Simulation summary

CN2Zr3 (space group C2/m), C2/m atomic arrangement with 50% mixed pairs / DFT-LDA (remark: doubtful: it includes the strain energy of another functional's geometry) / energy of formation: -1.79 eV/atom
B2FeMgNi2 (space group C222) / DFT (PBE) / energy of formation: -0.28 eV/atom
ordered GaP0.25As0.25Sb0.5 (space group Cm) / SCAN (remark: doubtful: it includes the strain energy of another functional's geometry) / energy of formation: -0.24 eV/atom
Cu4Pt (space group R-3m) / r2SCAN meta-GGA / energy of formation: -0.05 eV/atom
ZrO2 (space group Pbcn) / SevenNet-l3i5 (machine-learned potential) / energy of formation: -3.29 eV/atom; vs measured: ZrO2 (phase not stated): formation enthalpy = -258.2 kcal/mol (298 K)
NaNbSeS (space group P-6m2) / DFT (PBE) (remark: doubtful: it includes the strain energy of another functional's geometry) / energy of formation: -1.09 eV/atom
As2BaNiPd (space group I-4m2) / rSCAN (remark: doubtful: it includes the strain energy of another functional's geometry) / energy of formation: -0.71 eV/atom
GdGePt (space group Pnma) / PBE+U / energy of formation: -1.07 eV/atom
ordered Mg0.2Cd0.8O (space group R3m) / PBE+D3(BJ) / energy of formation: -1.29 eV/atom
GeSb2Se2Te2 (space group Imm2) / DFT (PBE) (remark: doubtful: it includes the strain energy of another functional's geometry) / energy of formation: -0.08 eV/atom
CGe2HfSi2 (space group P3m1) / DFT (PBEsol) / energy of formation: 0.14 eV/atom
ScSi2TaO8 (space group I-4m2) / MACE-MPA-0+D3(BJ) (machine-learned potential) / energy of formation: -3.16 eV/atom